r2SCAN meta-GGA gives Pd replacing Ni (site 1 of 2) in Zr2Ni2P3 [P-1] (sublattice concentration 1/8) an electronic density of states near the Fermi level (within about 0.4 eV) of 0.420 states/eV per atom. DFT (PBEsol) gives the (110) ZrPdAg surface [I4mm] (7.4 Å thick film) a work function φ of 4.29 eV. r2SCAN meta-GGA gives the (11-20) Mg2Pb3S3Se2 surface [R3m] (6.0 Å thick film) a CBM depth below vacuum of 4.12 eV. DFT (PBEsol) predicts that a neutral Zn-on-Cu antisite in Ru2CuZn9 [P4/mmm] (48-atom cell) has an electronic density of states near the Fermi level (within about 0.4 eV) of 0.406 states/eV per atom. DFT (PBEsol) predicts that Cd substituting for Zn (next to 4 Se) in Hg4Zn2Se3Te3 [P3m1] (1 in 6) has a theoretical ε(lowest unoccupied) − ε(highest occupied) of 0.000 eV. MACE-MPA-0 (machine-learned potential) predicts that V2Co2Zn [P4/mbm] has a single-crystal elastic constant C44 of 57.13 GPa, a Poisson's ratio from the Hill-averaged bulk and shear moduli of 0.341, a polycrystalline longitudinal elastic wave velocity vl of 5.630 km s⁻¹, a transverse sound velocity vt of the polycrystalline aggregate of 2.765 km s⁻¹ and an elastic Debye temperature θD of 400.3 K. vdW-DF-cx predicts that the (001) CaIrGaAl surface [C2/m] (21.3 Å thick film) has a work function φ of 3.74 eV. DFT-LDA gives the (110) copper sesquioxide surface [Fdd2] (14.9 Å thick film) a CBM depth below vacuum of 7.40 eV. HSEsol predicts that HfZr5TiN7 [Cm] has an electronic density of states near the Fermi level (within about 0.4 eV) of 0.295 states/eV per atom. DFT (PBEsol) gives the (11-20) PbRuTeO6 surface [P312] (10.5 Å thick film) a net spin moment of 0.11 μB/atom. r2SCAN meta-GGA gives neutral antisite Sn on the Ge sublattice (site 2 of 2) in SnGe5N8 [I-4] (simulation box of 28 atoms) a theoretical widest band gap in the vicinity of the Fermi level of 1.777 eV and a theoretical ε(lowest unoccupied) − ε(highest occupied) of 1.777 eV. r2SCAN meta-GGA predicts that a (0001)-cut slab of Ti4In3 (~12 Å slab cut parallel to {0001} of the hexagonal parent structure, with Mg occupying the outermost In sites) (remark: doubtful) has a theoretical band gap Eg of 0.00 eV. HSE06 hybrid DFT predicts that the neutral H interstitial in BaPt2Zn2 [I4/mmm] (25-site supercell, all Δμ = 0 relative to the elemental phases) (remark: doubtful: it includes the strain energy of another functional's geometry) has a formation energy of -0.15 eV. WC gives TiAuAl [F-43m] (remark: doubtful) a hole eff. mass (directional harmonic avg.) of 1.816 m0. WC gives Zn replacing Bi (site 2 of 2) in beta-bismuth orthotantalate (sublattice concentration 1/4) (remark: doubtful: it includes the strain energy of another functional's geometry) a ΔE_sub of 2.02 eV. DFT-LDA gives Ge substituting for Ga in CrGaSe3 [P-1] (1 in 6) a total magnetic moment per cell of 17.01 Bohr magnetons and a largest atomic spin magnetic moment of 3.309 Bohr magnetons. r2SCAN+rVV10 predicts that F substituting for O in CaMn7O12 [Im-3] (8.33% F) (remark: not the ground state) has an electronic density of states near the Fermi level (within about 0.4 eV) of 0.159 states/eV per atom, a spin polarization near the Fermi level of 99.85 %, a total magnetic moment per cell of 28 Bohr magnetons and a largest atomic spin magnetic moment of 3.591 Bohr magnetons. DFT (PBEsol) gives neutral antisite Te on the Cd sublattice (next to 2 Se and 2 Te) in Cd2Hg2SeTe3 [Amm2] (simulation box of 32 atoms) a theoretical ε(lowest unoccupied) − ε(highest occupied) of 0.000 eV. r2SCAN meta-GGA predicts that neutral antisite Pt on the Pd sublattice in FePt4PdP [P4/mmm] (28-site supercell, all Δμ = 0 relative to the elemental phases) (remark: not the ground state) has a formation energy of -0.02 eV. r2SCAN meta-GGA gives a neutral vacancy on the Sc sublattice (11-fold site) in Sc4RhNi2 [R-3m] (28-site supercell, all Δμ = 0 relative to the elemental phases) a formation energy of 1.84 eV. vdW-DF-cx gives the (100) surface of Au6AgIn2 [P42/mnm] (4.4 Å film) a work function φ of 4.34 eV. r2SCAN meta-GGA predicts that a neutral vacancy on the Al sublattice (site 2 of 7) in Al7As2Sb5 [Cm] (simulation box of 42 atoms) has an avg. 1NN radial relaxation around the defect (+ outward, − inward) of -0.203 Å and a maximum host-atom displacement of 0.259 Å. revPBE0 gives Ca replacing Ni in dinickel orthosilicate [Fd-3m] (sublattice concentration 1/16) a theoretical widest band gap in the vicinity of the Fermi level of 5.396 eV, a theoretical ε(lowest unoccupied) − ε(highest occupied) of 5.396 eV, a total magnetic moment per cell of 30 Bohr magnetons and a largest atomic spin magnetic moment of 1.754 Bohr magnetons. optB88-vdW gives the (11-20) PdAg surface [P-6m2] (5.6 Å thick film) a work function φ of 4.97 eV. r2SCAN meta-GGA predicts that a neutral Ti-on-Sb antisite in Ti4SiC2Sb [P-6m2] (32-atom cell, from the pure elements) has a formation energy of 0.24 eV. r2SCAN meta-GGA gives a neutral O interstitial in ScTeS [Cmcm] (36-atom cell) an electronic density of states near the Fermi level (within about 0.4 eV) of 0.192 states/eV per atom. MACE-MPA-0 (machine-learned potential) predicts that RhNi4 [I4/m] has a Hill shear modulus of 93.81 GPa, a VRH-averaged elastic modulus E of 245.5 GPa, a single-crystal elastic constant C11 of 315.1 GPa, a single-crystal elastic constant C12 of 150.4 GPa, a single-crystal elastic constant C13 of 174.8 GPa and a single-crystal elastic constant C33 of 292.9 GPa. MS1 gives W replacing Nb in Nb4BSi [P4/mcc] (sublattice concentration 1/16) (remark: doubtful: the cells may differ in a second way, such as a distortion that only some of them made, so their differences needn't come from the stated change) an electronic density of states near the Fermi level (within about 0.4 eV) of 0.473 states/eV per atom. MS-PBEl gives Ba2InReO6 [Fm-3m] an electronic density of states near the Fermi level (within about 0.4 eV) of 0.325 states/eV per atom, a spin polarization near the Fermi level of 98.70 % and a largest atomic spin magnetic moment of 1.540 Bohr magnetons. EV93 gives the (100) surface of W2CoPt [I4/mmm] (3.8 Å film) a work function φ of 4.03 eV. DFT (PBEsol) predicts that the neutral Ar interstitial in SrSn2Te3 [Pmc21] (24-site supercell, all Δμ = 0 relative to the elemental phases) has a formation energy of 2.18 eV. SCAN+rVV10 gives Ag6SnSb [P4/mmm] (remark: doubtful) an electronic density of states near the Fermi level (within about 0.4 eV) of 0.267 states/eV per atom.